When a (100) slab of BaFeRhAs2 (barium iron rhodium arsenide) (I-4m2) (7.9 Å thick film) is calculated with DFT-PBEsol (remark: doubtful), the work function Φ is 3.80 eV.
We ran DFT-r2SCAN on a neutral interstitial copper atom in Y3RuO6 (yttrium ruthenium oxide) (R-3) (40-atom simulation cell) and found that its total magnetic moment per cell is 3 μ_B and its largest local spin magnetic moment μ_spin is 1.404 μ_B.
When the Pb4SnSSe4(11-20) surface (R3m) (4.3 Å thick film) is calculated with DFT-r2SCAN, the valence band maximum below the vacuum level is 4.80 eV.
We ran optPBE-vdW on the Ca-Mg-Ag-Ga compound CaMgAgGa (F-43m) and found that its DOS near E_F (about ±0.4 eV) is 0.450 states/eV per atom.
We ran SOGGA on a (100) slab of U-Fe-Sn compound U2Fe2Sn (P4/mbm) (3.6 Å thick film) (remark: doubtful) and found that its total magnetic moment per atom is 0.64 μB per atom.
When Nb2W3Si3C8 (P3m1) is calculated with DFT-PBEsol, the bulk modulus K is 219 GPa.
We ran DFT-HSE06 on a (11-20) slab of KScSe2 (potassium scandium selenide) (R3m) (17.7 Å thick film) and found that its valence band maximum below the vacuum level is 4.83 eV.
We ran WC on SbNbO4 (C2/c) (remark: doubtful: it includes the strain energy of another functional's geometry) and found that its heat of formation is -2.08 eV per atom.
When the W-Rh compound WRh (P-1) is calculated with DFT-r2SCAN, the DOS near E_F (about ±0.4 eV) is 0.719 states/eV per atom.
When a (110) slab of V-Au compound V8Au (I4/mmm) (6.3 Å thick film) is calculated with rev-vdW-DF2, the DOS near E_F (about ±0.2 eV) is 1.722 states/eV per atom.
When Ni2CuIn2 (P-3m1) is calculated with DFT-r2SCAN, the lattice parameter a is 4.148 Å, the c-axis lattice parameter is 5.288 Å, the ρ_calc is 8.654 g/cc, the mean nearest-neighbour distance is 2.518 Å and the shortest interatomic distance d_min is 2.508 Å.
We ran DFT-HSE06 on a neutral vacant rhodium site in Ir-Rh-Cu compound IrRh3Cu3 (P63/m) (28-atom simulation cell) and found that its DOS near E_F (about ±0.4 eV) is 0.689 states/eV per atom.
When Al2Si2SO5 (Cm) is calculated with DFT-PBEsol (remark: doubtful), the harmonic mean of the directional hole effective masses is 2.049 m0.
We ran HISS on a (001) slab of ScIrO4 (scandium iridium oxide) (P21/c) (3.5 Å thick film) (remark: doubtful: it includes the strain energy of another functional's geometry) and found that its surface energy per unit area is 0.85 J/m².
We ran DFT-PBEsol on a (11-20) slab of aluminum (Al) (R-3m) (11.4 Å thick film) (remark: doubtful) and found that its DOS near E_F (about ±0.2 eV) is 0.408 states/eV per atom.
When selenium replacing bismuth in Bi2Si3O9 (P63/m) (sublattice concentration 1/4) is calculated with optB88-vdW (remark: doubtful: it includes the strain energy of another functional's geometry), the ΔE_sub is 5.08 eV.